First-principles data

[GGA-PBE] Al2Ba3Si2 (Immm), Ge(Si) defect, 25% Ge-doped: electronic density of states near the Fermi level (within about 0.4 eV) = 0.457 states/eV per atom
[GLLB-SC] delta-GaSe (P63mc): effective mass of electrons = 0.13 m₀; vs experimental value: GaSe (phase not stated): electron mass = 0.3 m_e (along c, direct-gap conduction band minimum)
[HSE] BAs (Fmm2), two-dimensional crystal, N = 2 layers (remark: doubtful: the cell's symmetry or starting geometry may have kept it from a lower structure): calculated minimum direct band gap = 1.019 eV; vs experimental value: bulk BAs (F-43m): smallest direct gap = 4.12 eV (298 K, ellipsometry)
[GGA-PBEsol] LiTaO3 (R-3c): highest zone-center phonon frequency of the computed cell = 907.6 cm-1
[PBE0@PBE] wurtzite GaN (P63mc), (10-10) surface, 8.3 Å film: E_vac − E_VBM = 6.87 eV; vs experimental value: GaN (P63mc): ionisation energy = 7.5 eV (p-type; sum of electron affinity and band gap)
[r²SCAN+D3(BJ)] ZrHf3S5Se3 (Cm): calculated widest band gap in the vicinity of the Fermi level = 0.886 eV, calculated HOMO-LUMO gap = 0.886 eV
[GGA-PBE] L12 Pt3Sc (Pm-3m), N(i)^0 defect, supercell of 32 atoms: electronic density of states near the Fermi level (within about 0.4 eV) = 0.505 states/eV per atom
[r²SCAN+D3(BJ)] ZrHfCl8 (P2): D_calc = 3.396 g/cc, mean nearest-neighbour distance = 2.380 Å, lattice parameter along the a axis = 6.195 Å, lattice parameter b = 7.332 Å, length of lattice vector c = 6.300 Å, cell angle beta (conventional cell) = 109.0 deg